1. monoclinic HfO2 (P21/c), In on Hf's site next to Ta on Hf's site, charge +1, spin 1/2, about C1 symmetry, nucleus: O with 1 Ta at 2.03 Å, 1 Hf at 2.04 Å and 1 In at 2.11 Å, 2.81 Å from the atom with the most spin: DD-PBE0 on HSE06 geometries Fermi contact hyperfine coupling a_iso of ¹⁷O -2.96 MHz, ¹⁷O anisotropic hfi parameter (A∥ − a)/2 -3.29 MHz, ¹⁷O CQ 1.65 MHz, integrated spin magnetization in the atom's Voronoi volume 0.016 electrons